Task: estimate the optPBE-vdW result for the (11-20) surface plane of TiNbC (titanium niobium carbide) (space group No. 160) (7.7-Å-thick slab) (remark: doubtful: it includes the strain energy of another functional's geometry).
Answer: specific surface energy 3.05 J m-2

Task: estimate the r2SCAN+rVV10 result for the neutral S vacancy (V_{S}) (site 1 of 2) in BaLaMn2S5 (barium lanthanum manganese sulfide) (space group No. 123) (36 atoms/cell) (remark: not the ground state).
Answer: density of electronic states g(E) within roughly 0.4 eV on either side of the Fermi level 0.117 states/eV per atom, spin polarisation in the vicinity of the Fermi level 7.38 %, M_tot per cell 37.9 μ_B and maximum atom-resolved spin moment 4.266 μ_B

Task: estimate the LDA result for the (101) surface of Sc3Au2Cu (space group P4/mmm) (12.6 Å film) (remark: doubtful: it includes the strain energy of another functional's geometry).
Answer: specific surface energy 1.70 J m-2

Task: estimate the r²SCAN result for Ge3Si3N8 (space group No. 9).
Answer: lattice constant a 7.998 Å, b-axis length 13.85 Å and unit cell dimension c 5.766 Å

Q: What does PET-OMAD-S (machine-learned potential) give for the neutral Ca vacancy (V_{Ca}) (11-fold site) in Ca9In4N (calcium indium nitride) (space group No. 2) (28-atom supercell, referenced to the pure elements)?
A: The energy of formation is 1.62 eV.

Q: What does r2SCAN+D3(BJ)-ATM give for the neutral Si vacancy (V_{Si}) (8-fold site) in CaZn4Si3 (calcium zinc silicide) (space group No. 123) (32-atom supercell, referenced to the pure elements)?
A: The energy of formation is 0.22 eV.

Q: What does HSEsol give for Ga2MnWO8 (gallium manganese tungsten oxide) (space group No. 65)?
A: The directionally averaged hole effective mass (harmonic mean) is 1.696 mₑ and the maximum atom-resolved spin moment is 2.734 μ_B.

Task: estimate the MACE-MPA-0 (machine-learned potential) result for Ta2Pd4Au3 (space group C2/m).
Answer: formation energy -0.29 eV/atom